{"compound": "β-Si3N4", "space_group": "P63/m", "system": "C on N's site next to a vacancy of N, charge +2, C1 but nearly Cs symmetry, local vibrational mode: the only one, mainly a stretch of Si-C", "method": "HSE06 at r2SCAN's lattice", "remark": "the structure may be metastable in r2SCAN", "harmonic wavenumber [cm-1]": 1217}
{"compound": "amorphous SiO2 with 4.1 OH per nm²", "system": "gain peak (mostly the O-H stretch of OH bonded to Si) in the infrared difference spectrum (after less before, reacting groups only, field normal to the surface, 20 cm-1 line width) of the step O-H* + SiH3(NiPr2) → O-SiH3* + HNiPr2, 1.5 nm² cell", "method": "r2SCAN+rVV10", "remark": "such values missed their lab check in r2SCAN+rVV10; one small patch, and a learned potential made the glass; the product may have lower forms", "harmonic wavenumber [cm-1]": 3753}
{"compound": "otherwise H-covered Si(001)-2×1", "system": "band of the symmetric Ge-H stretch of GeH3 bonded to Ge (2 modes per cell) at the reacting site after the step Ge2H6(g) → GeH3* + GeH3* (at neighbouring atoms of two dimers in one row (bare Ge and bare Ge)), 2.4 nm² cell", "method": "r2SCAN+rVV10", "remark": "the product may have lower forms", "intensity-weighted average harmonic wavenumber [cm-1]": 2120, "anharmonic vibrational frequency in the Morse approximation [cm-1]": 2041, "harmonic wavenumber with deuterium substituted for hydrogen [cm-1]": 1502}
{"compound": "hydroxylated m-HfO2(-111) surface (OH coverage: 2.3 nm⁻² terminal, 2.3 nm⁻² bridging)", "system": "band of the O-C stretch of C bonded to Mo and O (the lower in wavenumber of 2 such; one mode per cell) at the reacting site after the step Mo(CO)6 → Mo(CO)5* + CO, in-plane cell area of 1.3 nm²", "method": "r2SCAN+rVV10", "remark": "such values missed their lab check in r2SCAN+rVV10; the product may have lower forms", "harmonic wavenumber [cm-1]": 1880, "harmonic wavenumber with deuterium substituted for hydrogen [cm-1]": 1879}
{"compound": "hydroxylated α-Al2O3(0001) surface with 15.3 bridging OH groups per nm²", "system": "band of the skeletal bend at CH bonded to two C (mixed with the skeletal bend at C bonded to three C; one mode per cell) at the reacting site after the step O-H* + Hf(MeCp)2Me(OMe) → O-Hf(MeCp)2(OMe)* + CH4, in-plane cell area of 1.4 nm²", "method": "r2SCAN+rVV10", "remark": "such values missed their lab check in r2SCAN+rVV10; the product may have lower forms", "harmonic wavenumber [cm-1]": 604, "harmonic wavenumber with deuterium substituted for hydrogen [cm-1]": 504}
{"compound": "Ge(100)-(2×1) with the dangling bond of each dimer atom saturated by H", "system": "band of the umbrella of CH3 bonded to N (2 modes per cell) at the reacting site after the step Ge-H* + SiMe3(NMe2) → Ge-NMe2* + SiHMe3, in-plane cell area of 1.3 nm²", "method": "r2SCAN+rVV10", "remark": "the product may have lower forms", "intensity-weighted average harmonic wavenumber [cm-1]": 1436, "harmonic wavenumber with deuterium substituted for hydrogen [cm-1]": 1071}
{"compound": "gaseous SiFClBr⁻", "system": "singlet, anion of: bromochlorofluorosilyl radical", "method": "ωB97X-D3(BJ)", "mode 1 harmonic frequency (6 modes sorted low to high) [cm-1]": 124, "mode 2 harmonic frequency (6 modes sorted low to high) [cm-1]": 183, "mode 3 harmonic frequency (6 modes sorted low to high) [cm-1]": 247, "mode 4 harmonic frequency (6 modes sorted low to high) [cm-1]": 334, "mode 5 harmonic frequency (6 modes sorted low to high) [cm-1]": 416, "mode 6 harmonic frequency (6 modes sorted low to high) [cm-1]": 749}
{"compound": "otherwise H-covered 4H-SiC(000-1) with bilayer steps", "system": "band of the antisymmetric deformation of SiH3 bonded to Si (2 modes per cell) at the reacting site after the step SiH4(g) → SiH3* + H* (at an atom of a step's edge and the lower terrace's nearest (bare Si and bare C); with very narrow terraces), 2.6 nm² cell", "method": "rev-vdW-DF2", "remark": "the product may have lower forms", "intensity-weighted average harmonic wavenumber [cm-1]": 912}